Calculated properties

1. NaZnGe [P4/nmm, tetragonal]: GGA-PBEsol calculated energy band gap 0.00 eV
2. antifluorite Li2S [Fm-3m]: GGA-PBE polycrystalline P-wave velocity 7.182 km/s, speed of sound (shear waves, polycrystal) 4.487 km/s, Θ_D (elastic) 590.5 K